Computed values

compound & space group & system & functional & result & measured \\
\hline
1T-HfS2 & P-3m1 & +1% uniaxial strain along [0001] & HSE06+D3 & length of lattice vector a 3.615 Å; lattice parameter c 6.083 Å; volumetric mass density 5.851 g/cm³; mean nearest-neighbour (NN) spacing 2.533 Å; minimum first-shell distance around S 2.533 Å; distance from sulfur to the furthest atom in its first coordination sphere 2.533 Å & unstrained HfS2 (hexagonal, P-3m1): a = 3.64, c = 5.84 Å, density 6 g/cm³ \\
AlV$_{5}$C$_{2}$ & P$\bar{6}$m2 & - & DFT (r2SCAN) & formation enthalpy -0.45 eV/atom & - \\
C$_{2}$H$_{8}$CdI$_{2}$N$_{4}$Se$_{2}$ & P2$_{1}$/c & in the C$_{2}$H$_{8}$CdI$_{2}$N$_{4}$S$_{2}$ lattice & HSE06+D3 & mean nearest-neighbour (NN) spacing 1.401 Å; avg. 1NN shell distance (Se site) 1.874 Å & - \\
Zn$_{5}$Cd$_{3}$S$_{6}$Te$_{2}$ & P3m1 & - & r2SCAN+D3(BJ)-ATM & calculated E$_{g}$ 0.70 eV & - \\
Mo$_{3}$Ti$_{2}$ & R$\bar{3}$m & in the V$_{2}$Mo$_{3}$ lattice & r2SCAN+SOC & calculated E$_{g}$ 0.00 eV & - \\
TiSn3S4Se4 & Pm & -3% uniaxial strain along [010] & r2SCAN+rVV10 & length of lattice vector a 6.504 Å; lattice constant b 3.571 Å; lattice parameter c 12.29 Å; volumetric mass density 4.933 g/cm³; mean nearest-neighbour (NN) spacing 2.554 Å; minimum first-shell distance around Ti 2.407 Å & - \\
Pd8Te & I4/mmm & - & DFT (PBEsol) & volume 15.2 Å^3/atom & - \\
In6TeSe2S3 & P3m1 & - & r2SCAN+D3(BJ) & formation enthalpy -0.64 eV/atom & - \\